Simulation summary

trigonal Cu$_{2}$CaF$_{9}$ (P321, No. 150), (01-11) facet, terminated by F over 3 F, from the bulk band edges
functional: HSE06
remark: The work function lies outside the usual range, so it may be wrong; The electron affinity lies outside the usual range, so it may be wrong
electron affinity (EA): 8.7 eV

CuAu-ordered InGaP2 (P-4m2), Ga and In on each other's sites, charge: 0
functional: r2SCAN
swap energy ΔE$_{swap}$ for two nearby atoms: -0.11 eV

ilmenite-type calcium tin oxide, $\mathrm{La_{Ca}}$ defect
functional: r²SCAN with HSE06 band edges
charge-state transition level (0/+1) referenced to the VBM: 4.74 eV
charge-state transition level (0/+1) under the CBM: 0.05 eV

orthorhombic RhY$_{3}$ (Pnma, No. 62), (001) facet, terminated by Rh over Y
functional: r2SCAN
specific surface energy: 1.2 J/m^2

orthorhombic CaSr$_{2}$P$_{2}$ (Ibam, No. 72), $\mathrm{Eu_{Ca}}$ defect
functional: r²SCAN+rVV10 with HSE06 band edges
unpaired-spin count for q = +1: 6
unpaired-spin count for q = 0: 7

monoclinic PtNi$_{3}$Si$_{4}$ (Pm, No. 6), (100) facet, terminated by Si over 2 Ni
functional: r2SCAN
electron work function: 4.8 eV

C49 TiSi2 (Cmcm)
functional: r2SCAN
NN Si–Si separation: 2.38 angstrom
NN Ti–Si separation: 2.58 angstrom

monoclinic GaCdCuS$_{3}$ (Cm, No. 8), $\mathrm{Ga_{Cu}}$ defect
functional: r²SCAN with HSE06 band edges
remark: further charges may be stable
charge-state transition level (0/+2) referenced to the VBM: 1.22 eV
charge-state transition level (0/+2) under the CBM: 0.20 eV

CuGeAsTe (R3m), (01-12) surface, ending in AsTe over CuGe
functional: r²SCAN+rVV10
electron work function: 5.5 eV

MoFe2P12 (Pbcn), O on P's site, site 8d at 0.09 0.44 0.36, in the growth that favours it most
functional: r²SCAN with HSE06 band edges
E$_{form}$ at the VBM (q = +1): 1.69 eV
E$_{form}$ at the VBM (q = 0): 2.25 eV
E$_{form}$ at the VBM (q = -1): 3.13 eV

orthorhombic GaCuTeS (I2$_{1}$2$_{1}$2$_{1}$, No. 24), (110) facet, terminated by CuGaTe$_{2}$ over CuGaS$_{2}$, from the bulk band edges
functional: r2SCAN
electron affinity (EA): 4.3 eV

rhombohedral MoSc$_{6}$O$_{12}$ (R-3, No. 148), $\mathrm{Sc_{i}}$ defect
functional: r²SCAN with HSE06 band edges
remark: further charges may be stable
0–0 transition energy for hole capture starting from charge state +2: 3.00 eV
Franck-Condon shift d$_{FC}$ for capture of a hole by a center of charge +2: 1.07 eV
luminescence peak if a centre of charge +2 captures a hole radiatively: 1.92 eV
300 K emission peak width (FWHM) for capture of a VBM hole by the +2 charge state: 0.69 eV